First-principles data

Crystal	Symmetry	System	Functional	Remark	Result	expt.
Ti3C2N	#164	+2.4% uniaxial strain along [1-100]	r2SCAN	without LO-TO splitting	highest-frequency Γ mode without LO–TO splitting 693 cm-1	-
MgPb2SnS4	P2/m	+2.4% uniaxial strain along [100]	PBEsol	-	cell volume per atom 23.3 Å³/atom	-
LaRh2B2P	I4/mmm	-	RPA@r²SCAN	-	ΔE_f -0.62 eV atom⁻¹	-
Mg2Y2LuIn	#164	-	PBEsol	-	calculated electronic band gap 0.00 eV	-
Au2Ag3	#139	at 3 GPa	LDA	-	DOS within ~0.2 eV of E_F 0.277 states/eV per atom	-
Cu3Rh2Pt	#156	-	LDA	-	ΔE_f 0.05 eV atom⁻¹	-
Y2BiO2	#139	+3% uniaxial strain along [100]	HSE06	-	cell volume per atom 20.3 Å³/atom	-
tetragonal LiYO2	#141	-	HSEsol+SOC	-	lowest zone-centre optic mode frequency (negative when imaginary) -49.92 cm-1	-
ordered ZnS0.2Se0.8	#160	+2.4% biaxial strain in the (11-20) plane	Stillinger-Weber (force field)	-	cell volume per atom 22.8 Å³/atom	-
In3BN3P	#156	-	HISS	-	calculated minimum direct band gap 0.684 eV	-
Y2InAlS6	#146	-	optB88-vdW	-	cell volume per atom 22.6 Å³/atom	-
AlB2-type manganese diboride	-	+3.38% shear strain between [0001] and [11-20]	r2SCAN	doubtful: the result may have an error that comes from the set-up or the analysis	maximum local spin moment 2.978 μ_B	unstrained MnB2 (P6/mmm): ordered moment 2.6 μB (for Mn, 77 K)